Simulation summary

| Crystal | Method | Remark | log10 of the forward rate coefficient in s⁻¹ per surface site at 200 °C, for unit coverages of the reactants | log10 of the forward rate coefficient in s⁻¹ per surface site at 300 °C, for unit coverages of the reactants | log10 of the forward rate coefficient in s⁻¹ per surface site at 400 °C, for unit coverages of the reactants | log10 kb (s⁻¹ per site, unit coverages) at 300 °C |
|---|---|---|---|---|---|---|
| step from cyclo[C(CHCH)CHCHCHCHCH]* and O* (initial state) to cyclo[C(CHCH)CCHCHCHCH]* and OH* (final state) on the Ru(10-15) facet | harmonic transition-state theory on RPBE//rev-vdW-DF2 | - | -6.4 | -2.9 | -0.5 | 0.9 |
| reaction Mo((CH3)3CN)2Cl2* + H* → Mo((CH3)3CN)2Cl* + HCl* on Mo(110) | harmonic transition-state theory on optB88-vdW//rev-vdW-DF2 | the same calculation in rev-vdW-DF2 missed its lab check on barriers; probably too high; only an estimate, as no saddle converged | -11.2 | -6.8 | -3.7 | 12.0 |